compound & symmetry & case & method & remark & result \\
\hline
Fe & Im-3m & B migration by the interstitial mechanism, ferromagnetic, under 1 bar each of B2H6 and H2, as if the solution stayed dilute and no compound formed & r²SCAN + harmonic transition-state theory on rescaled RPBE geometries and vibrations & the same calculation in RPBE missed its lab check on diffusivities; this functional tends to overestimate metals' moments; beyond the dilute limit, so only a formal value & log₁₀[Φ/(atoms m⁻¹ s⁻¹)] at 400 °C 17.6; log₁₀[Φ/(atoms m⁻¹ s⁻¹)] at 800 °C 21.5 \\
one Si atom on free-standing graphene with a four-atom hole (one C and its three neighbours) & - & TS geometry for crossing the membrane & r²SCAN+rVV10 & bonds of the sheet break open & frozen-sheet ν̃_harm of the highest guest mode 613 cm⁻¹; 2nd highest harmonic vibrational frequency of the guest (sheet fixed) 506 cm⁻¹ \\
amorphous gallium zinc oxide with an atomic Ga:Zn ratio of 1:5 & - & Ga atom (bonded to 4 O; 2.54 Å from the defect) at interstitial H (charge +1; as a hydroxyl; nearest metals Zn at 2.4 Å, Ga at 2.5 Å, Zn at 2.6 Å, Zn at 2.6 Å and Zn at 2.8 Å) & HSE06 on r²SCAN geometries & such values missed their lab check; a learned potential made the glass; includes a lasting rearrangement of the glass & gallium-71 quadrupolar coupling C_Q -15.5 MHz \\
Sn–O bond cleavage in Sn(OH)$_3$-OSn(OH)$_3$ (SnO$_2$ cluster model) by two HF molecules in aqueous solution & - & route starting with metal binding of the new group, in 1 M pre-associated etchant with 3 extra explicit solvent waters & LC-ωPBE-D3(BJ)/SMD//B3LYP-D4 & this method missed its lab check; includes the metal's uptake of water; the metal may hold too few waters; forms with a further bridge, which can be much lower, were left out & Gibbs free energy of TS2 (Sn–F bond formation with H transfer) relative to the separated reactants at 25 °C -97.3 kJ/mol \\
the gas-phase abstraction Rh(EtCp)(CO)2 + Cl → Rh(cyclo[C(CH2CH2)CHCHCHCH])(CO)2 + HCl & - & - & ωB97M-V//ωB97X-D3(BJ) & - & Eckart tunneling correction factor for the highest transition state at 100 °C 1; Eckart tunneling correction factor for the highest transition state at 200 °C 1; Eckart tunneling correction factor for the highest transition state at 300 °C 1; Eckart tunneling correction factor for the highest transition state at 400 °C 1 \\
AlSb (F-43m) with Ge on 6.25% of the Sb sites (1.1×10²¹ cm⁻³) & - & periodic array of neutral dopants, at the undoped r2SCAN+rVV10 lattice, no spin-orbit coupling & DFT (r2SCAN) & not checked against measurements & change in VBM energy due to doping, with the host atom cores as reference 0.130 eV; band-unfolding weight of the VBM state 99 %; germanium character of the valence band edge 6.1 %; CBM energy of the doped crystal relative to the pristine CBM, after alignment at the host cores 0.085 eV; fraction of spectral weight preserved at the conduction band edge 100 %; germanium character of the conduction band edge 1.5 % \\
clean AlSb (110) & - & reaction AsH3(g) → AsH2* + H* (dissociative adsorption; AsH2 goes to the Al atom and H to the Sb atom) at two bonded surface atoms (bare Al and bare Sb), 1.61 nm² simulation cell & r²SCAN+rVV10 & this method missed its lab check on barriers; a higher saddle may lie on the way & activation energy from the adsorbed state 0.99 eV; saddle-point energy relative to the separated reactants 0.19 eV; backward reaction barrier 0.54 eV \\
hexagonal Pd$_2$Si & P-62m & Au diffusion by exchange with a vacancy, substituting for Pd, as a complex with a vacant Pd site & DFT (r2SCAN) & - & gold Bader net charge in the minimum-energy state -0.37 e; magnetic moment of the gold atom in the minimum-energy configuration 0 μB; relaxation volume Ω$_{rel}$ of the lowest-energy state 0.6 Å³; shortest Au–Si interatomic distance in the most stable configuration 2.64 Å; shortest Au–Pd interatomic distance in the most stable configuration 2.77 Å \\
interstitial hydrogen in amorphous indium hafnium oxide (In:Hf = 5:1) & - & charge: -1, geometry: hydroxyl, O–Hf: 2.25 Å, O–In: 2.40 Å, H to next O: 2.03 Å & DFT (r2SCAN) & a learned potential made the glass; this method's wavenumbers just missed their lab check & harmonic O–H stretch wavenumber 3527 cm⁻¹; O–H bond length 0.977 Å; H Bader charge 0.58 e \\
individual copper atom adsorbed on the (111) surface of platinum under an equibiaxial compressive strain of 1.5% & - & - & transition-state theory on RPBE with r²SCAN+rVV10's prefactor & not checked against measurements & rate constant k$_{hop}$(25 °C) per path, easiest direction 6.2e+09 s⁻¹; rate constant k$_{hop}$(100 °C) per path, easiest direction 2.1e+10 s⁻¹; rate constant k$_{hop}$(250 °C) per path, easiest direction 8.2e+10 s⁻¹ \\
β-Si$_3$N$_4$ & - & $\mathrm{C_{Si}}$-$\mathrm{C_{Si}}$, total spin moment of 1 μB in the -1 charge state and 0 μB in the -2 charge state, with a metastable structure in the -2 charge state & hybrid DFT (HSE06) & one charge is never the lowest (negative U); from an extrapolated curve; such barriers missed their lab check, and real ones can be far lower & classical hole-capture energy barrier from the crossing of the configuration-coordinate curves, initial charge -2 2.50 eV \\
solid Bi2(Et)4Te & - & crystalline molecular solid of P43212 symmetry, 4 formula units per primitive unit cell & rev-vdW-DF2 & this method missed its lab check on differences between like compounds; probably too high, as the crystal has no thermal expansion or disorder; a very soft mode may overstate the entropy and pressure & molar sublimation entropy Δ_subS_m(298 K, 1 bar) 257 J/(mol K) \\
reaction Pt(CH3)2(CO)2* → Pt(CH3)(CO)2* + CH3* on Si-terminated PtSi(011) (axes b < a < c) precovered with 17.7 Pt per nm² & - & periodic surface cell of 1.58 square nanometres & rev-vdW-DF2 & this method missed its lab check on clean surfaces' barriers & transition-state level on the energy profile, with the gas-phase reactant as zero -1.99 eV \\
reaction cyclo[C(CHCH2)CHCHCHCH]* → cyclo[C(CCH2)CHCHCHCH]* + H* on Ru/Si-terminated CsCl-type RuSi(110) precovered with 14.4 Si per nm² & - & periodic surface cell of 0.97 square nanometres & harmonic transition-state theory on r²SCAN+rVV10//rev-vdW-DF2 & the same calculation in rev-vdW-DF2 missed its lab check on clean surfaces' barriers; the surface itself rearranges; the barrier may be too high, as the path starts above the reactants' lowest state; the layer rearranges into a higher form than its reference, and a lower one may exist & log10 of the reverse rate constant in s⁻¹ at 300 °C, per site at unit coverages 1.2 \\
bare bixbyite In2O3(111) & - & Cl atom (in Cl4Ta; bonded to Ta; one of 2 alike) of reacted TaCl5 (split into Cl4Ta (on In and O) and Cl (on In)), coverage 0.56 per nm² & r²SCAN ΔSCF on r²SCAN+rVV10 geometries & not checked against measurements; other products may be lower & Cl 2p3/2 core-level shift vs. the mean of the 5 Cl atoms bonded to Ta in gas-phase TaCl$_5$ -2.14 eV; initial-state term of the Cl 2p3/2 core-level binding-energy shift relative to Cl with an Ta neighbour in gaseous TaCl$_5$, averaged over 5 such atoms -1.23 eV; final-state relaxation contribution to the Cl 2p3/2 core-level binding-energy shift vs. gaseous TaCl$_5$ (Cl bonded to Ta, mean over 5 such atoms) -0.91 eV \\
V_O+F near the SiO$_2$/relaxed Si$_{0.25}$Ge$_{0.75}$(001) interface & - & within non-crystalline SiO$_2$, 0.0 Å from interface no. 1 & hybrid DFT (HSE06) & one site in one model; its depth differs with its charge; not checked against measurements & binding energy with respect to atomic F (positive = exothermic binding), q = 0 → 0 3.72 eV; binding energy with respect to atomic F (positive = exothermic binding), q = -1 → -1 6.62 eV; F removal energy referenced to the free atom at E$_F$ = (E$_c$ + E$_v$)/2 of Si$_{0.25}$Ge$_{0.75}$ (positive if bound) 3.72 eV; energy released on binding a free F atom with the Fermi level at the bottom of the Si$_{0.25}$Ge$_{0.75}$ conduction band 4.14 eV \\
(110) surface of GaP, otherwise clean & - & reaction Al(CH3)2* → AlCH3* + CH3* (decomposition of an adsorbed fragment; the group's CH3 moves to a surface Ga atom that is bonded to its site, and its Al atom bonds to a surface P atom that is two bonds from its site) at two bonded surface atoms (Ga-CH3 and P-Al(CH3)2), computational cell spanning 1.25 nm^2 & r²SCAN+rVV10 & the surface rearranged as it relaxed & saddle-point distance R(C···Ga) of the bond formed in the reaction 2.02 Å; saddle-point distance R(Al···P) of the bond formed in the reaction 2.38 Å; TS bond length of the scissile Al-C bond 2.71 Å \\
otherwise clean GaN(10-10), with one Al atom in the nearest like top site that isn't bonded to the site & - & reaction NH3(g) + CH3* → NH2* + CH4(g) (exchange with a surface group; the molecule's H atom bonds to the surface group's C atom, and the rest of the molecule stays on the surface) at a surface Ga atom, a neighbouring N bears H, 1.32 nm² cell & transition-state theory on RPBE//r²SCAN+rVV10 & not checked against measurements & log10 of the gas-surface reaction rate in s⁻¹ per free site at a reactant gas pressure of 1 Torr and 700 °C 1.2; log10 of the gas-surface reaction rate in s⁻¹ per free site at a reactant gas pressure of 1 Torr and 900 °C 1.4; log10 of the gas-surface reaction rate in s⁻¹ per free site at a reactant gas pressure of 1 Torr and 1100 °C 1.6; log10 of the rate coefficient in s⁻¹ for crossing the barrier out of the adsorbed state at 700 °C 6.1; log10 of the rate coefficient in s⁻¹ for crossing the barrier out of the adsorbed state at 900 °C 7.4; log10 of the rate coefficient in s⁻¹ for crossing the barrier out of the adsorbed state at 1100 °C 8.3 \\
amorphous indium gallium oxide with an atomic In:Ga ratio of 1:5 & - & O atom (neighbours Ga at 1.82 Å (which has 4 O), Ga at 1.96 Å (5 O), In at 2.04 Å (5 O)), sample 3, generated by quenching, no defect introduced, smeared by 1 eV, energy axis anchored to the peak position measured for ZnO & r²SCAN with a full core hole & such values missed their lab check; a learned potential made the glass & oxygen K-edge XAS onset (0.25 Mb cross-section threshold) 532.14 eV; center of mass of the O K-edge XAS spectrum between 528 and 548 eV 538.96 eV; oxygen K-edge absorption peak energy (1st of 2 peaks) 534.8 eV; absorption peak position E$_{peak}$ at the O K edge (peak 2 of 2) 539.5 eV \\
reaction SiH3N(CH3)2* → N(CH3)2* + SiH3* on Si-terminated NbSi2(10-12) precovered with 3.9 N(CH3)2 per nm² & - & periodic surface cell of 1.53 square nanometres & harmonic transition-state theory on r²SCAN+rVV10//rev-vdW-DF2 & the same calculation in rev-vdW-DF2 missed its lab check on clean surfaces' barriers; an adsorbed state may be short-lived; the layer rearranges into a higher form than its reference, and a lower one may exist; the barrier may be far too high, as the top wasn't joined to the reactant; a lower path, on which other bonds change too, may exist; no saddle, as the path falls straight to the products; may be too fast, as any rise to the separated fragments isn't counted & lg(k$_{fwd}$/s⁻¹) at 200 °C 0.4; lg(k$_{fwd}$/s⁻¹) at 300 °C 1.9; lg(k$_{fwd}$/s⁻¹) at 400 °C 3.0 \\
(001)-oriented anatase TiO$_2$ after surface hydroxylation (4.7 × 10¹⁴ terminal OH groups/cm²) & - & N atom (in C2H8N, which has no bond to the surface; bonded to 2 H and 2 C; donating 2 H bonds to O) of reacted HNMe2 (turned into C2H8N (with H from the slab, with no bond to the surface)), coverage = 0.78/nm2 & r²SCAN ΔSCF on r²SCAN+rVV10 geometries & not checked against measurements; the real surface's full reconstruction is left out; other products may be lower & ΔBE(N 1s) relative to N bonded to H and 2 C in gas-phase HNMe2 2.24 eV; initial-state part of the N 1s shift (relative to N bonded to H and 2 C in gaseous HNMe2) 3.74 eV; final-state (screening) part of the N 1s shift (relative to N bonded to H and 2 C in gaseous HNMe2) -1.50 eV \\
ScF$_3$(100), fivefold site & - & reaction Sc* + 3 F* + H2O(g) → Sc vacancy + ScF2(OH)(g) + HF(g) at a top Sc atom (originally bonded to 5 F), in-plane supercell area: 1.62 nm2 & rev-vdW-DF2//r²SCAN+rVV10 & r2SCAN+rVV10 missed its lab check on which materials etch; includes a rearrangement of the surface; the vacancy's form may be peculiar to r2SCAN+rVV10 & overall reaction energy, normalized per atom removed 5.63 eV \\
Si dangling bond back-bonded to three Si atoms, plus added NH$_2$, near the HfO$_2$/Si(001) interface & - & 0.7 Å deep in Si, interface 2, bottom Si(001)/HfO$_2$ interface & DFT (r2SCAN) & one site in one model; shallow levels aren't counted; a lower structure may be missing; the passivant also bonds to other atoms; its depth differs with its charge & charge state of lowest formation energy over the whole Si band gap 0.00 e \\
clean AlAs(110) & - & reaction H2S(g) → SH* + H* (dissociative adsorption; SH goes to the Al atom and H to the As atom) at two bonded surface atoms (bare Al and bare As), 1.36 nm² cell & r²SCAN+rVV10 & charges from the smooth valence density & total Bader charge of the atoms that came from the gas, at the transition state -0.45 e; total atomic charge from Bader analysis of the atoms that came from the gas, products adsorbed -0.95 e \\